Compound; Symmetry; Functional; Shear modulus [GPa]; Young's modulus [GPa]; Poisson ratio; Density [g/cm³]; Hydrostatic bulk modulus [GPa]; Universal anisotropy index; experimental value
In4Pd; P4/mmm; r²SCAN; 14.0; 38.9; 0.39; 7.60; 57.7; 3.8; -
Ga2Nb2Zr; P4/mbm; r²SCAN; 100; 247; 0.23; 7.84; 155; 0.14; -
Mn3P; I-4; r²SCAN; 62.7; 148; 0.18; 6.20; 77.5; 0.16; density 6.698 g/cm³ (X-ray)
AlLaMgZn2; I-4m2; r²SCAN; 45.7; 112; 0.22; 5.03; 66.3; 0.22; -
Ga4HfMn2; I4/mmm; r²SCAN; 65.3; 161; 0.23; 8.79; 98.4; 0.53; -
Au5MgSr; I-4m2; r²SCAN; 24.1; 66.5; 0.38; 12.9; 94.3; 0.74; -
CuDyS2; Pnma; r²SCAN; 32.6; 85.9; 0.32; 5.85; 78.8; 0.41; -
CoGe2Ho2; C2/m; r²SCAN; 62.5; 155; 0.24; 9.17; 98.7; 0.10; -
C14H8Mn2MoN12; P-1; r2SCAN+rVV10; 11.1; 28.2; 0.27; 1.91; 19.6; 1.7; -
Fe6Ga5; C2/m; r²SCAN; 66.1; 171; 0.29; 7.84; 135; 0.15; -
AlLa3Mg2; P4/mmm; r²SCAN; 21.5; 54.1; 0.26; 4.50; 37.1; 2.7; -
Se2Sn3Te; P-3m1; r2SCAN+rVV10; 32.4; 80.7; 0.25; 6.28; 52.7; 2.1; -
Na; Im-3m; r²SCAN; 2.9; 7.8; 0.33; 1.01; 7.7; 7.5; shear modulus 2.53 GPa (bcc, 298 K), Young's modulus 6.8 GPa (bcc), Poisson's ratio 0.34, density 966 kg/m³, bulk modulus 6.42 GPa
Fe2Ni9Sn; P4/mmm; r²SCAN; 96.0; 248; 0.29; 9.17; 200; 0.66; -
MoN4Sr3; Pbca; r²SCAN; 32.1; 83.3; 0.30; 4.67; 66.9; 0.41; -
La6P2S3Se; C2/m; r2SCAN+rVV10; 45.4; 115; 0.27; 5.59; 81.8; 1.5; -